Computed values

crystal  space group  system  functional  result
Sr3CuPtO6  C2/c  (001) surface, ending in Sr over O and, on the other side, ending in O over SrCu  r²SCAN  mean E_surf 1.31 J/m^2; E − E_VBM of occupied surface states 0.22 eV; energy of the lowest unoccupied surface state below the CBM 0.76 eV; mean direction-averaged surface stress (tensile positive) 0.9 N/m
Na4GeO4  P-1  Ni on Ge's site  r²SCAN with HSE06 band edges  (0/+) charge transition level above the VBM 1.14 eV; donor ionization energy (0/+) 3.52 eV; acceptor ionization energy (-/0) 2.67 eV; (-/0) charge transition level below the CBM 1.98 eV
silicon-I  -  H_i-C_Si  HSE06  association energy (E_F at the VBM, energy released on pairing) 0.45 eV; association energy (E_F at midgap, energy released on pairing) 0.79 eV; association energy (E_F at the CBM, energy released on pairing) 0.70 eV; association energy (neutral pair from neutral constituents, energy released on pairing) 1.17 eV
scheelite lutetium orthovanadate(112) surface  -  terminated by O over 2 O, from the bulk band edges  HSE06  E_vac − E_VBM 8.48 eV
Ge3O4  Pbam  (010) surface, ending in Ge over O and O  r²SCAN  azimuthally averaged tensile surface stress -0.3 N/m
palmierite-type barium orthovanadate  -  C_O center, crystallographic site 6c, frac. coords. [0, 0, 0.33]  r²SCAN with HSE06 band edges  number of unpaired electrons in the +4 charge state 0.00; number of unpaired electrons in the +3 charge state 1; number of unpaired electrons in the +2 charge state 0.00; number of unpaired electrons in the +1 charge state 1; number of unpaired electrons in the -1 charge state 1; number of unpaired electrons in the -2 charge state 0.00
In2TeSe4  I4/m, no. 87  Te_i center, under the most favorable growth conditions for the defect  r²SCAN+rVV10 with HSE06 band edges  formation energy in the +4 charge state with the Fermi level at the valence band maximum -1.85 eV; formation energy in the +3 charge state with the Fermi level at the valence band maximum -1.37 eV; formation energy in the +1 charge state with the Fermi level at the valence band maximum 1.01 eV; formation energy in the 0 charge state with the Fermi level at the valence band maximum 1.91 eV; formation energy in the -1 charge state with the Fermi level at the valence band maximum 3.96 eV; formation energy in the -2 charge state with the Fermi level at the valence band maximum 5.17 eV
LaCrO3  R-3c  (10-14) surface, ending in O over LaCrO  r²SCAN+U  E − E_VBM of occupied surface states 0.18 eV; energy of the lowest unoccupied surface state below the CBM 0.53 eV; azimuthally averaged tensile surface stress 1.0 N/m